Simulation summary

B2 IrGa by DFT (r2SCAN) -> interband ε2 (3 eV) 14, interband ε2 (5 eV) 6.7
MgSnSb in P2<sub>1</sub>/m by hybrid DFT (HSE06) -> computed band gap 0.0 eV
NiPu<sub>2</sub>O<sub>8</sub> in C2/m by r2SCAN+U -> mean Bader basin volume (Ni) 8.7 Å³, mean Bader basin volume (Pu) 13.7 Å³, mean Bader basin volume (O) 12.6 Å³
C<sub>14</sub>H<sub>9</sub>O<sub>10</sub>S<sub>2</sub>Yb in P-1 by r2SCAN+rVV10 -> shear modulus 14.5 GPa, Young's modulus 37.1 GPa, Poisson ratio 0.28, density 2.54 g/cm³, hydrostatic bulk modulus 17.6 GPa, universal anisotropy index 5.9
ScRuRhGa in Pmmm by DFT (r2SCAN) -> interband ε2 (3 eV) 13, interband ε2 (5 eV) 12
LaScRh<sub>2</sub>Ga<sub>2</sub> in P-3m1 by DFT (r2SCAN) -> colour CIELAB (L*) 76, colour CIELAB (a*) 3, colour CIELAB (b*) 4, colour CIELAB (C*) 5
Ba<sub>2</sub>InSbAs in P2<sub>1</sub>/m by r2SCAN+rVV10 -> mean Bader basin volume (Ba) 30.8 Å³, mean Bader basin volume (In) 30.3 Å³, mean Bader basin volume (Sb) 51.1 Å³, mean Bader basin volume (As) 38.8 Å³
Rb<sub>3</sub>KTh<sub>2</sub>Te<sub>6</sub> in C2/m by r2SCAN+rVV10 -> quadrupole coupling size (Th) 781 MHz, highest NQR line (Th) 211 MHz
AuBi<sub>3</sub> in P2<sub>1</sub>/m by r2SCAN+rVV10 -> electrons per atom (filled shells, Au 5d) 9.6, band centre from the Fermi level (filled shells, Au 5d) -5.05 eV, electrons per atom (filled shells, Bi 6s) 1.9, band centre from the Fermi level (filled shells, Bi 6s) -10.95 eV, electrons per atom (filled shells, Bi 6p) 3.1, band centre from the Fermi level (filled shells, Bi 6p) -2.96 eV
ordered TiGe<sub>0.25</sub>Si<sub>0.75</sub> in P2<sub>1</sub>/m by DFT (r2SCAN) -> absorption of a small sphere in water (400 to 700 nm) 16 μm²/μm³, absorption of a small sphere in water (700 to 1350 nm) 5.3 μm²/μm³
CsCeSnSe4 in P21/m by r2SCAN+rVV10 -> volume 33 Å³ per atom
Ca<sub>2</sub>(CN<sub>2</sub>)I<sub>2</sub> in C2/m by r2SCAN+rVV10 shifted to the HSE06 gap -> refractive index at long wavelengths 1.90, electronic permittivity 3.62, refractive index at 589 nm 1.95, birefringence at long wavelengths 0.231, birefringence at 589 nm 0.252, Abbe number 27
Cu2GeSiTe4 in Fmm2 by r2SCAN+rVV10 -> quadrupole coupling size (Ge) 7.25 MHz, highest NQR line (Ge) 1.19 MHz, field gradient Vzz (Si) 0.99 ×10²¹ V/m², field gradient's asymmetry (Si) 0.03
W<sub>2</sub>Ir<sub>9</sub>Pt in P4/mmm by DFT (r2SCAN) -> plasma frequency 5.28 eV, rms Fermi velocity 5.31 ×10⁵ m/s, resistivity times mean free path 9.96 ×10⁻¹⁶ Ω m², lowest plasma frequency 3.63 eV, highest plasma frequency 5.93 eV, resistivity times mean free path along best axis 8.00 ×10⁻¹⁶ Ω m²
PtAg in Pmmn by DFT (r2SCAN) -> formation energy 0.0 eV per atom
Bi<sub>6</sub>ZnP<sub>2</sub>O<sub>14</sub>F<sub>2</sub> in C2/c by DFT (r2SCAN) -> nearest neighbours (P–O) 1.51 Å, nearest neighbours (P–F) 1.60 Å, nearest neighbours (Zn–O) 1.87 Å, nearest neighbours (Bi–O) 2.15 Å